Calculated properties

[PBE] La₂O₃ (space group No. 191): lowest optical phonon at the zone centre (negative if imaginary) = 61.83 cm⁻¹, mean electronic relative permittivity = 3.675 [observed: La2O3 (P-3m1): electronic permittivity 4 (refractive index squared)]